{"formula": "Σ3 (112)[1-10] symmetric tilt grain boundary in CsCl-type IrAl", "xc": "r²SCAN", "remark": "not checked against measurements", "work of separation [J/m²]": 4.16}
{"formula": "gaseous NBr", "case": "name: nitrogen monobromide", "xc": "B2GP-PLYP-D3(BJ)//ωB97X-D3(BJ)", "remark": "not checked against measurements; spin-contaminated", "adiabatic ionization energy [eV]": 10.61}
{"formula": "Σ11 (113)[1-10] symmetric tilt grain boundary of CaF2-structured CoSi2 with substitutional Ta on Co sites", "case": "boundary loaded with 1.07 solute atoms per nm²", "xc": "r²SCAN", "shortest Ta-Si distance [Å]": 2.53, "shortest Ta-Co distance [Å]": 2.70, "expansion normal to the boundary, relative to the clean one [Å]": 0.10}
{"formula": "Sn-doped m-HfO2 (space group P21/c), 3.12 cat.% Sn, with uncompensated O vacancies at 3.12% of O sites", "case": "fully relaxed Hf31SnO62 supercell, one special quasi-random structure", "xc": "r2SCAN+rVV10", "effective coordination number of Sn": 2.3, "mean bond length of Sn [Å]": 2.297, "effective coordination number of Hf": 6.6, "mean bond length of Hf [Å]": 2.122, "effective coordination number of O": 3.4, "mean bond length of O [Å]": 2.124}
{"formula": "Si_W in the outermost atomic layer of W(100)", "xc": "BEEF-vdW on rescaled rev-vdW-DF2 geometries", "remark": "the same calculation in rev-vdW-DF2 missed its lab check on pure metals", "substitution energy (Si taken from solid Si, W returned to solid W) [eV]": -1.54, "segregation energy (from the like site 4.6 Å deep, negative if this site is favored) [eV]": -2.45}
{"formula": "tetragonal lead titanate", "case": "cobalt dopant on a titanium site (Co_Ti), dopant-favourable growth limit, (Δμ_Co, Δμ_Ti) = (-1.77, -8.05) eV with respect to the elements", "xc": "r2SCAN with HSE06 band edges", "remark": "the defect may not keep this charge in a larger cell; not checked against measurements", "formation energy with Fermi level at valence band top (charge +2) [eV]": 1.86}
{"formula": "silicon impurity at the Σ5 (310)[001] symmetric tilt boundary in fcc iridium", "case": "solute in interstitial positions, 1.07 per nm² of boundary area", "xc": "LAK + Landauer transport", "remark": "the same calculation in r2SCAN missed its lab check on pure metals' clean boundaries; may not be converged", "specific resistance added to the clean boundary's [fΩ m²]": -0.017, "specific resistance [fΩ m²]": 0.803, "mean electron reflection probability [%]": 61.8, "Landauer conductance per area [×10¹⁵ S/m²]": 0.7695}
{"formula": "interstitial H near the interface of nitrided SiO2 on the polar faces of 4H-SiC", "case": "3.5 Å into the amorphous SiO2 from interface 1, the Si face, (0001), of 4H-SiC against nitrided SiO2, bonded to 1 O at charge +1, bonded to 1 Si at charge -1", "xc": "HISS", "remark": "one site in one model; shallow levels aren't counted; its depth differs with its charge", "stable charge with the Fermi level at the VBM of 4H-SiC [e]": 1, "stable charge with the Fermi level at the CBM of 4H-SiC [e]": -1}
{"formula": "H solute at the Σ7(21-30)[0001] STGB in hcp Ru", "case": "A = 0.61 nm² per solute", "xc": "PBEsol", "remark": "only its sign in r2SCAN was checked against measurements; the host has moments that may be an artifact", "Rice-Wang change in the work of separation per solute atom (negative if embrittling) (solute left where the cleavage finds it) [eV]": -0.46}
{"formula": "tetragonal Ge3 Pd1 Sr1", "sg": "I4mm, #107", "case": "cell and coordinates from the r²SCAN meta-GGA", "xc": "HSE06 + Boltzmann transport with a constant mean free path", "remark": "the same calculation in r2SCAN missed its lab check; a component's sign depends on the scattering that is assumed", "ordinary weak-field Hall coefficient at 295 K (negative if electron-like) (field along a) [×10⁻¹⁰ m³/C]": -1.27, "ordinary weak-field Hall coefficient at 295 K (negative if electron-like) (field along c) [×10⁻¹⁰ m³/C]": 2.52, "ordinary weak-field Hall coefficient at 295 K (negative if electron-like) (averaged over directions) [×10⁻¹⁰ m³/C]": -0.008}
{"formula": "anatase cell of 16 TiO2 units with lanthanum replacing 1 of the titanium atoms and 1 H in the interstices", "case": "lowest arrangement found, stress-free, space group Pm, the ideal anatase cell's axes a ≤ b, single domain at 0 K and fixed strain", "xc": "r2SCAN+rVV10 with PBEsol's Born charges and ε∞", "remark": "this method missed its lab check", "permittivity between fields of ±1 MV/cm (along b)": 49.9, "polarization induced by 1 MV/cm (along b) [μC/cm²]": 4.33, "energy density stored at 1 MV/cm (along b) [J/cm³]": 2.15}
{"formula": "amorphous In-Ga-Zn oxide (In:Ga:Zn = 3:1:2)", "case": "In atom (bonded to 5 O; 2.37 Å from the defect) at interstitial H (charge +1; as a hydroxyl; nearest metals In at 2.4 Å, In at 2.6 Å, In at 2.8 Å, In at 2.9 Å and In at 3.4 Å)", "xc": "LAK on r2SCAN geometries", "remark": "such values missed their lab check, which had only other elements; a learned potential made the glass", "quadrupole coupling C_Q of ¹¹⁵In [MHz]": -167}
{"formula": "ceria (CeO2)", "case": "nitrogen at an interstitial site (N_i)", "xc": "DD-RSH-CAM", "remark": "a lower state may be missing; r2SCAN misplaces the host's 4f levels; the carriers may be the host's own; a charge may not be stable; this method missed its lab check", "transition level above valence band (-1/-3) [eV]": 4.58, "transition level below conduction band (-1/-3) [eV]": 0.55}
{"formula": "amorphous In-Ga-Zn oxide (In:Ga:Zn = 4:2:3)", "case": "O atom (bonded to 2 In and 1 Zn; 2.98 Å from the defect) at an O vacancy (charge 0; the missing O was bonded to 3 In and 1 Zn; nearest metals In at 1.8 Å, Zn at 1.8 Å, In at 2.5 Å, In at 3.1 Å and Zn at 3.6 Å)", "xc": "r²SCAN", "remark": "such values missed their lab check; a learned potential made the glass; the sign means little, as η is near 1", "quadrupole coupling C_Q of ¹⁷O [MHz]": -3.24, "field-gradient asymmetry η": 0.97}
{"formula": "beta-Si3N4", "sg": "P63/m", "case": "O on N's site next to P on Si's site, charge +1, spin 1/2, on the N site with 3 Si at a mean 1.73 Å, about Cs symmetry, nucleus: P with 3 N at 1.65 to 1.66 Å, part of the defect and with the most spin", "xc": "r2SCAN on HSE06 geometries", "remark": "this charge is never the stable one; the isotropic part lacks core polarization", "isotropic ³¹P hyperfine coupling a [MHz]": 2104, "axial ³¹P hyperfine coupling b (A∥ = a + 2b) [MHz]": 171}
{"formula": "orthorhombic Ge2 Li1 Sr1", "sg": "Pnma, #62", "case": "lattice constants ordered as b < a < c", "xc": "r²SCAN", "lattice constant a [Å]": 7.162, "lattice constant b [Å]": 4.466, "lattice constant c [Å]": 11.577}